Simulation summary

aqueous [Zn(C2H8N2)(OH)(H2O)2]⁺, distorted trigonal bipyramidal, singlet, ligand bound by 2 amine N; ligand, in any protonation state: ethylenediamine | ωB97M-V/SMD//B3LYP-D4 with no outer waters | lowest Wiberg bond order from Zn to the ligand's amine N: 0.14 | highest Wiberg bond order from Zn to the ligand's amine N: 0.17 | Zn–OH Wiberg bond index: 0.24 | lowest Zn–OH2 Wiberg bond index: 0.07 | largest Zn–water Wiberg bond order: 0.10
aqueous species Zn(C₂H₇NO)₂(H₂O)₂²⁺, octahedral, singlet, ligand bound by 2 alcohol OH and 2 amine N, protonated at coordinated alcohol O ×2; ligand, in any protonation state: ethanolamine | ωB97M-V/SMD//B3LYP-D4 with no outer waters | lowest Wiberg bond order from Zn to the ligand's amine N: 0.16 | highest Wiberg bond order from Zn to the ligand's amine N: 0.17 | lowest Wiberg bond order from Zn to the ligand's alcohol OH: 0.08 | highest Wiberg bond order from Zn to the ligand's alcohol OH: 0.09 | WBI(Zn–OH₂): 0.10